Calculations on a NH-decorated O vacancy near the interface of orthorhombic HfO2(100) on an amorphous SiO2 layer (0.7 Å into the orthorhombic HfO2 from interface 1) with HSE06 (remark: one site in one model; the passivant doesn't stay bonded at the defect; includes a wider rearrangement of the stack; its depth differs with its charge; this method missed its lab check) yield an ε(+6/+4) above the valence band of orthorhombic-phase HfO2 of 1.68 eV.